{"compound": "hexagonal molybdenum(IV) telluride (MoTe2)", "space_group": "P-6m2", "method": "revTPSS", "remark": "doubtful", "CBM effective mass [mₑ]": 0.61}
{"compound": "monoclinic AsSe2", "space_group": "C2/m", "method": "r2SCAN+D3(BJ)", "CBM effective mass [mₑ]": 0.25}
{"compound": "MgHg3SeTe3", "space_group": "Pmm2", "method": "DFT (r2SCAN)", "remark": "doubtful: the gap is so narrow that the bands may be inverted", "CBM effective mass [mₑ]": 0.04}
{"compound": "monoclinic SnGeSTe", "space_group": "Pm", "system": "2D form, 2-layer stack", "method": "hybrid DFT (HSE06)", "CBM effective mass [mₑ]": 0.19}
{"compound": "tetragonal GeScGaTe4", "space_group": "I-4", "method": "MS1", "CBM effective mass [mₑ]": 0.62}
{"compound": "monoclinic HfTiPd4O12", "space_group": "C2/m", "method": "DFT-LDA", "CBM effective mass [mₑ]": 0.73}
{"compound": "rhombohedral indium(II) selenide", "system": "2D form, 3-layer stack", "method": "HSE06+D3", "CBM effective mass [mₑ]": 0.16}
{"compound": "trigonal NaLiCa2In2F12", "space_group": "P3", "method": "DFT (r2SCAN)", "CBM effective mass [mₑ]": 0.60}
{"compound": "IrSbTe", "space_group": "Pca21", "method": "DFT (PBEsol)", "CBM effective mass [mₑ]": 0.61}
{"compound": "rhombohedral Zn2HfGeO6", "space_group": "R3", "method": "rMS-RPBEl", "CBM effective mass [mₑ]": 0.31}
{"compound": "trigonal RaAs2O6", "space_group": "P-31m", "method": "HISS", "CBM effective mass [mₑ]": 0.41}
{"compound": "LaAlS3", "space_group": "R-3c", "method": "OFR2", "CBM effective mass [mₑ]": 0.79}
{"compound": "triclinic Ge2SnSiO8", "space_group": "P-1", "method": "DFT (r2SCAN)", "CBM effective mass [mₑ]": 0.28}
{"compound": "monoclinic SrLaCuTe3", "space_group": "P2_1/m", "method": "r2SCAN+D3(BJ)-ATM", "CBM effective mass [mₑ]": 0.47}
{"compound": "monoclinic Ca4AlGa3As4O4", "space_group": "Cm", "method": "DFT (r2SCAN)", "CBM effective mass [mₑ]": 0.30}
{"compound": "MgI2", "space_group": "R-3m", "system": "sheet, 1 layer", "method": "rVV10", "CBM effective mass [mₑ]": 0.41}